{"formula": "CsRbCd2F6", "sg": "Fm-3m", "case": "under uniaxial strain of +1% in the [111] direction", "xc": "RPBE", "electron effective mass m* [m_e]": 0.43}
{"formula": "BaSr2Ti3O9", "sg": "P-3m1", "case": "-0.5% equibiaxial strain in (0001)", "xc": "mBJ", "electron effective mass m* [m_e]": 0.77}
{"formula": "Hf8O13", "sg": "R-3", "case": "+1.6% biaxial strain in the (10-10) plane", "xc": "PBEsol", "remark": "doubtful", "electron effective mass m* [m_e]": 0.48}
{"formula": "CdZnC4N4S4", "sg": "I-4", "case": "+1.2% uniaxial strain along [001]", "xc": "PBE", "remark": "doubtful", "electron effective mass m* [m_e]": 5.33}
{"formula": "NaRb3H4", "sg": "Pmmm", "case": "+0.5% uniaxial strain along [010]", "xc": "LDA", "electron effective mass m* [m_e]": 0.44}
{"formula": "Sn3GeS8", "case": "sheet, ε = +3% along the shortest lattice translation, zero transverse strain", "xc": "PBE", "electron effective mass m* [m_e]": 0.43}
{"formula": "Ga5AlN6", "sg": "R3", "case": "+1% uniaxial strain along [0001], other dimensions held", "xc": "r2SCAN", "electron effective mass m* [m_e]": 0.20}
{"formula": "LiLaTi2O6", "sg": "I-42m", "xc": "PBEsol", "remark": "doubtful", "electron effective mass m* [m_e]": 0.70}
{"formula": "Ba2ZrTiO6", "sg": "Pmm2", "case": "at 2 GPa", "xc": "PBE", "electron effective mass m* [m_e]": 0.70}
{"formula": "KAlO2", "sg": "Fd-3m", "xc": "PBE", "electron effective mass m* [m_e]": 0.44}
{"formula": "MgZn2O3", "sg": "P63mc", "xc": "PW91", "electron effective mass m* [m_e]": 0.22}
{"formula": "potassium aluminum tetrafluoride", "sg": "I-4m2", "case": "at the lattice parameters of KGaF4", "xc": "r2SCAN", "electron effective mass m* [m_e]": 0.58}
{"formula": "HgZn5S6", "sg": "Pm", "xc": "PBEsol", "electron effective mass m* [m_e]": 0.14}
{"formula": "cristobalite-type BPO4", "sg": "I-4", "case": "-0.5% uniaxial strain along [110]", "xc": "RPBE", "electron effective mass m* [m_e]": 0.59}
{"formula": "Na3AlCSe", "sg": "Ima2", "case": "+2% equibiaxial strain in (001)", "xc": "PBEsol", "electron effective mass m* [m_e]": 0.17}
{"formula": "Ge2ZrTiO6", "sg": "Amm2", "xc": "PBE", "remark": "doubtful", "electron effective mass m* [m_e]": 1.33}
{"formula": "Sc2TaNbO8", "sg": "P2", "case": "under uniaxial strain of -2.4% in the [100] direction", "xc": "TPSS", "electron effective mass m* [m_e]": 2.00}
{"formula": "In2GaAlN4", "sg": "Pm", "case": "under uniaxial strain of -1% in the [010] direction", "xc": "LDA", "electron effective mass m* [m_e]": 0.13}
{"formula": "Pb2ZrSnO6", "sg": "Pmm2", "xc": "PBE", "electron effective mass m* [m_e]": 0.46}
{"formula": "MgInAlO4", "sg": "R3m", "case": "under uniaxial strain of +1.2% in the [0001] direction", "xc": "PBEsol", "electron effective mass m* [m_e]": 0.30}
{"formula": "YLu3Ni4Sb4", "sg": "P-43m", "case": "12 GPa", "xc": "PBEsol", "remark": "doubtful: the gap is so narrow that the bands may be inverted", "electron effective mass m* [m_e]": 0.67}
{"formula": "In2GaAlO6", "sg": "Cm", "case": "(100) biaxial strain, ε∥ = -3.6%, ε⊥ = 0", "xc": "r2SCAN", "electron effective mass m* [m_e]": 0.28}
{"formula": "Y2In3BN6", "sg": "Cm", "xc": "PBE", "electron effective mass m* [m_e]": 0.16}
{"formula": "zinc(II) selenide", "sg": "P63mc", "xc": "PBE", "electron effective mass m* [m_e]": 0.09, "measured": "ZnSe (F-43m): electron mass 0.16 m_e (298 K, density-of-states)"}
{"formula": "HfSnGe2O8", "sg": "Cmmm", "xc": "PBEsol", "electron effective mass m* [m_e]": 0.28}
{"formula": "Mg3BiH3", "sg": "Pm-3m", "xc": "PBEsol", "electron effective mass m* [m_e]": 0.20}
{"formula": "SnWO5", "sg": "Cc", "case": "under uniaxial strain of -2% in the [010] direction", "xc": "AM05", "remark": "doubtful", "electron effective mass m* [m_e]": 1.36}
{"formula": "TaVO5", "sg": "Pnma", "case": "-1.2% equibiaxial strain in (001)", "xc": "r2SCAN", "electron effective mass m* [m_e]": 0.73}
{"formula": "Ca2Mg4PBi3", "sg": "Cm", "xc": "PBE", "electron effective mass m* [m_e]": 0.07}
{"formula": "Hf2SiGeO8", "sg": "Imm2", "xc": "r2SCAN", "electron effective mass m* [m_e]": 0.45}
{"formula": "GaAlN2", "sg": "Cm", "xc": "LDA", "electron effective mass m* [m_e]": 0.26}
{"formula": "Zr3Cl4F2", "case": "sheet, εyy = +1.5%, other strain components zero, y in-plane and ⊥ shortest lattice vector", "xc": "PBEsol", "remark": "doubtful", "electron effective mass m* [m_e]": 1.14}